DFT results

r2SCAN+rVV10 predicts that Bi_3/GaN(10-10) (clean surface) (lowest heaped or upright form) has a shortest Bi-Bi distance within the cluster of 2.87 Å, a shortest distance to a surface N atom of 2.23 Å, a net Bader charge on the cluster of 0.42 e, a net Hirshfeld spin moment on the cluster of 0.8 μB and an adhesion energy against the free cluster frozen in this shape (positive if bound) of 3.38 eV.
r2SCAN+rVV10 gives Bi_2/MgO(100) (clean surface) (lowest flat-lying form) a shortest Bi-Bi distance within the cluster of 2.66 Å, a shortest distance to a surface O atom of 2.66 Å, a net Bader charge on the cluster of -0.08 e, a net Hirshfeld spin moment on the cluster of 0.0 μB and an adhesion energy against the free cluster frozen in this shape (positive if bound) of 0.66 eV.
r2SCAN+rVV10 gives Bi_3/TaC(100) (clean surface) (lowest heaped or upright form) a shortest Bi-Bi distance within the cluster of 2.90 Å, a shortest distance to a surface C atom of 2.90 Å, a net Bader charge on the cluster of -0.40 e, a net Hirshfeld spin moment on the cluster of 0.8 μB and an adhesion energy against the free cluster frozen in this shape (positive if bound) of 2.45 eV.
r2SCAN+rVV10 predicts that Bi ad-cluster of 5 atoms on Al(111) (lowest flat-lying form) has a shortest Bi-Bi distance within the cluster of 3.14 Å, a shortest distance to a surface Al atom of 2.77 Å, a net Hirshfeld spin moment on the cluster of 0.0 μB and an adhesion energy against the free cluster frozen in this shape (positive if bound) of 8.49 eV.